Computed values

With transition-state theory on rev-vdW-DF2//r2SCAN+rVV10, we obtain for the reaction Ru(tmm)(CO)3 → Ru(tmm)(CO)2* + CO (Ru(tmm)(CO)3 = tricarbonyl(trimethylenemethane)ruthenium) at a full inhibitor layer of butanethiol (bound by BuSH + OH* → C4H9S* + H2O; 3.3 per nm²) on amorphous HfO2 with 6.7 OH per nm² (1.19 nm² cell, gas at 10 Pa) (remark: not checked against measurements; a structure isn't fully relaxed; from a constrained structure, not a true saddle; one patch of a glass that a learned potential made; with estimated vibrations) a log10 of the first-order rate constant for reaction of the adsorbed species, in s⁻¹, at 250 °C of -24.0.
With transition-state theory on HSE06-D3(BJ)//r2SCAN+rVV10, we obtain for the reaction Hf(NMe2)4 → Hf(NMe2)3* + NMe2* (Hf(NMe2)4 = tetrakis(dimethylamido)hafnium) on amorphous WO₃ with an OH density of 4.1 nm⁻², as a model of native W oxide (1.46 nm² cell, gas at 10 Pa) (remark: r2SCAN+rVV10 missed its lab check on sticking probabilities; a lower path may exist; one patch of a glass that a learned potential made; with estimated vibrations) a log10 of the first-order rate constant for reaction of the adsorbed species, in s⁻¹, at 250 °C of 9.6.
Calculations on the reaction [C4H9S]* + Ru(EtCp)2 → EtCp* + [C4H9S]Ru(EtCp) (Ru(EtCp)2 = bis(ethylcyclopentadienyl)ruthenium) at a full inhibitor layer of butanethiol (bound by BuSH → C4H9S* + ½ H2; 5.9 per nm²), less one molecule per cell, on bare Mo(110) surface (1.54 nm² cell, gas at 10 Pa) with transition-state theory on rev-vdW-DF2//r2SCAN+rVV10 (remark: not checked against measurements; a structure isn't fully relaxed; from a constrained structure, not a true saddle; with estimated vibrations) yield a log10 of the first-order rate constant for reaction of the adsorbed species, in s⁻¹, at 250 °C of -35.0.
Calculations on the reaction O-H* + Ru(tmm)(CO)3 → O-Ru(CO)3(tmm·H)* (Ru(tmm)(CO)3 = tricarbonyl(trimethylenemethane)ruthenium) at a full inhibitor layer of bis(dimethylamino)dimethylsilane (bound by SiMe2(NMe2)2 + H* → SiC4H12N* + C2H7N; 1.4 per nm²), less one molecule per cell, on OH-covered Cu₂O(100) (5.6 bridging OH per nm²), a model for native Cu oxide (1.43 nm² cell, gas at 10 Pa) with transition-state theory on rev-vdW-DF2//r2SCAN+rVV10 (remark: not checked against measurements; with estimated vibrations) yield a log10 of the first-order rate constant for reaction of the adsorbed species, in s⁻¹, at 250 °C of 5.3.
Calculations on the reaction MoO2Br2 → MoO2Br* + Br* on hydroxylated monoclinic ZrO2(-111), with 4.5 bridging OH per nm² (1.33 nm² cell, gas at 10 Pa) with transition-state theory on HSE06-D3(BJ)//r2SCAN+rVV10 (remark: r2SCAN+rVV10 missed its lab check on sticking probabilities; an approximate top, which may be no true saddle; an unconfirmed saddle; includes a rearrangement of the surface; the adsorbed molecule has a nearly broken bond; with estimated vibrations) yield a log10 of the first-order rate constant for reaction of the adsorbed species, in s⁻¹, at 250 °C of 11.9.
Calculations on the reaction [C5H6O2]H* + RuCpEt(CO)2 → [C5H6O2]Ru(C5H5)(CO)2* + C2H6 (RuCpEt(CO)2 = dicarbonyl(cyclopentadienyl)(ethyl)ruthenium) at a full inhibitor layer of acetylacetone (enol) (bound by Hacac → C5H7O2* + ½ H2; 2.5 per nm²) on bare Ru(0001) surface (1.57 nm² cell, gas at 10 Pa) with transition-state theory on optB88-vdW//r2SCAN+rVV10 (remark: not checked against measurements; an upper limit; with estimated vibrations) yield a log10 of the first-order rate constant for reaction of the adsorbed species, in s⁻¹, at 250 °C of -8.0.
With transition-state theory on ωB97M-V//r2SCAN+rVV10, we obtain for the reaction [C11H19O2]* + Hf(NMe2)4 → NMe2* + [C11H19O2]Hf(NMe2)3 (Hf(NMe2)4 = tetrakis(dimethylamido)hafnium) at a full inhibitor layer of 2,2,6,6-tetramethyl-3,5-heptanedione (enol) (bound by Hthd + NH2* → C11H19O2* + NH3; 1.7 per nm²) on a-Si₃N₄ with 4.3 NH₂/nm² and 4.3 NH/nm² (1.16 nm² cell, gas at 10 Pa) (remark: not checked against measurements; from a constrained structure, not a true saddle; its edge-sharing tetrahedra may be unusually reactive; one patch of a glass that a learned potential made; the slab has a lower form; with estimated vibrations) a log10 of the first-order rate constant for reaction of the adsorbed species, in s⁻¹, at 250 °C of -57.8.
Calculations on the reaction Si-H* + SiH4 → Si-SiH3* + H2 on Si(100)-(2×1) with H-Si-Si-H surface dimers (one H per dimer atom) (1.18 nm² cell, gas at 10 Pa) with transition-state theory on ωB97M-V//r2SCAN+rVV10 (remark: r2SCAN+rVV10 missed its lab check on sticking probabilities; with estimated vibrations) yield a log10 of the first-order rate constant for reaction of the adsorbed species, in s⁻¹, at 250 °C of -15.2.
With transition-state theory on ωB97M-V//r2SCAN+rVV10, we obtain for the reaction BuSH → SBu* + H* (by S-H scission; BuSH = butanethiol) on amorphous InGaZnO4 with 6.9 OH per nm² (1.16 nm² cell, gas at 10 Pa) (remark: r2SCAN+rVV10 missed its lab check on sticking probabilities; a lower path may exist; one patch of a glass that a learned potential made; the slab has a lower form; with estimated vibrations) a log10 of the first-order rate constant for reaction of the adsorbed species, in s⁻¹, at 250 °C of 7.3.
Calculations on the reaction HfI4 → HfI3* + I* on amorphous Al₂O₃ with 7.2 OH/nm² (1.11 nm² cell, gas at 10 Pa) with transition-state theory on rev-vdW-DF2//r2SCAN+rVV10 (remark: this method missed its lab check on sticking probabilities; includes a surface proton's move; one patch of a glass that a learned potential made; other bonds change too; the slab has a lower form) yield a log10 of the first-order rate constant for reaction of the adsorbed species, in s⁻¹, at 250 °C of 10.6.
Calculations on the reaction O-[C5H13O2Si]* + Ru(EtCp)2 → O-Ru(EtCp)* + [C5H13O2Si]EtCp (Ru(EtCp)2 = bis(ethylcyclopentadienyl)ruthenium) at a full inhibitor layer of trimethoxy(propyl)silane (bound by Si(nPr)(OMe)3 + H* → SiC5H13O2* + CH4O; 2.8 per nm²), less one molecule per cell, on amorphous SiO₂ with 4.1 OH/nm² (1.45 nm² cell, gas at 10 Pa) with transition-state theory on rev-vdW-DF2//r2SCAN+rVV10 (remark: not checked against measurements; from a constrained structure, not a true saddle; one patch of a glass that a learned potential made; the slab has a lower form; with estimated vibrations) yield a log10 of the first-order rate constant for reaction of the adsorbed species, in s⁻¹, at 250 °C of -38.6.
Calculations on the reaction [C6H4N3]* + MoCl5 → Cl* + [C6H4N3]MoCl4* at a full inhibitor layer of benzotriazole (bound by benzotriazole → C6H4N3* + ½ H2; 5.0 per nm²) on TiN(100) (clean surface) (1.78 nm² cell, gas at 10 Pa) with transition-state theory on optB88-vdW//r2SCAN+rVV10 (remark: not checked against measurements; a structure isn't fully relaxed; from a constrained structure, not a true saddle; its electronic state is in doubt; the adsorbed precursor is ionized, so this holds only at about one per cell; with estimated vibrations) yield a log10 of the first-order rate constant for reaction of the adsorbed species, in s⁻¹, at 400 °C of -39.0.